Computed values

## Ni substituting for Si at the asymmetric 104° grain boundary (2 -3 5)/(-1 0 -1) in MnP-type NiSi, lowest-energy configuration found, 1.58 antisites/nm²
LAK + Landauer transport results
remark: the same calculation in r2SCAN missed its lab check on pure metals' clean boundaries; includes any change in the boundary's own structure; may depend on the cell's size; may not be converged
specific resistance added to the clean boundary's: -0.011 fΩ m²